the In0.375Al0.625N/In0.25Al0.75N interface, coherently strained to (0001)-oriented In0.375Al0.625N was studied in HSE06 with spin–orbit coupling, where its conduction band offset of In0.25Al0.75N with respect to In0.375Al0.625N equals 0.441 eV, its calculated band gap of In0.375Al0.625N equals 2.849 eV and its calculated band gap of In0.25Al0.75N equals 3.484 eV.